Simulation summary

| compound | symmetry | case | theory | remark | substitution energy E_sub [eV] |
|---|---|---|---|---|---|
| GaAl₂P₂As | P3m1, trigonal | Pb_Al (next to 3 As and 1 P), 1/8 substitution | PBE+D3 | doubtful: the cell isn't fully relaxed | 2.40 |
| ordered ZnS₀.₅Se₀.₅ | P6₃mc, hexagonal | Al_Zn (next to 1 S and 3 Se), 1/16 substitution | PET-OMat-S (machine-learned potential) | - | 0.23 |
| CoCr2O4 | I41/amd | Mn substituting for Co, 1 in 4 | PBEsol | - | -1.28 |
| AuCu₃OS | R3m, rhombohedral | P_S, 1/4 substitution | PBE | - | 1.02 |
| MoSi₂C₃ | P3m1, trigonal | Al_Si (site 2 of 4), 1/16 substitution | rev-vdW-DF2 | doubtful: it includes the strain energy of another functional's geometry | 0.80 |
| WMoS₂Te₂ | Cm, monoclinic | Al_Mo, 1/6 substitution | r2SCAN+rVV10 | doubtful: it includes the strain energy of another functional's geometry | 2.73 |
| TaIrCo₂ | P4/mmm, tetragonal | Ag_Ir, 1/8 substitution | PBE | - | 1.97 |
| delta-tungsten mononitride | - | O_N, 1/18 substitution | PBEsol | - | -0.27 |
| stannite Cu₂HgSiTe₄ | - | Ga_Si, 1/4 substitution | AM05 | doubtful: it includes the strain energy of another functional's geometry | -0.61 |
| monoclinic NbTe2 | C2/m | Ta substituting for Nb (site 1 of 2), 1 in 9 | PET-OMat-S (machine-learned potential) | doubtful: it includes the strain energy of another functional's geometry | 0.28 |
| NbSSe | P3̄m1, trigonal | W_Nb, 1/8 substitution | SevenNet-0 (machine-learned potential) | doubtful: it includes the strain energy of another functional's geometry | 0.63 |
| Mg₆S₂Se₃Te | P3m1, trigonal | Cl_Se (site 1 of 3), 1/12 substitution | WC | doubtful: it includes the strain energy of another functional's geometry | 1.03 |
| Sn5C3 | P-43m | Bi substituting for Sn (4-fold site), 1 in 20 | optB88-vdW | - | 0.33 |
| TlGaSeTe | R3m, rhombohedral | Bi_Te, 1/7 substitution | r2SCAN+rVV10 | doubtful: it includes the strain energy of another functional's geometry | 1.08 |
| TaWMo₂ | Fm3̄m, cubic | Ag_Mo, 1/16 substitution | PBEsol | - | 2.19 |
| Sn₃Ge₂Si | P3m1, trigonal | Al_Sn (next to 3 Ge and 1 Sn), 1/12 substitution | vdW-DF-cx | doubtful: it includes the strain energy of another functional's geometry | 0.09 |
| cubic Laves phase NaAu₂ | - | Ag_Au, 1/16 substitution | PBE | - | 0.31 |
| In₂NAs | P3m1, trigonal | C_N, 1/9 substitution | PBEsol | - | 1.53 |
| SrCuSb | P6₃/mmc, hexagonal | Sn_Sb, 1/8 substitution | PET-MAD-S 1.6 (machine-learned potential) | - | 1.22 |
| SnGeO4 | Cmmm | Sb substituting for Sn, 1 in 4 | LDA | doubtful: it includes the strain energy of another functional's geometry | 2.28 |
| ordered W₀.₇₅Mo₀.₂₅S₂ | Pmm2, orthorhombic | Fe_W (site 2 of 3), 1/6 substitution | PET-OMat-S+D3(BJ) (machine-learned potential) | - | 2.29 |
| FeSi-type PtAl | - | Cd_Al, 1/16 substitution | PET-OMAD-S (machine-learned potential) | - | 1.84 |
| CdBe3SSe3 | R3m | N substituting for S, 1 in 4 | PBEsol | - | 1.90 |
| PtHgIn | P3m1, trigonal | Si_In (site 3 of 3), 1/12 substitution | PET-MAD-S 1.6 (machine-learned potential) | - | 0.43 |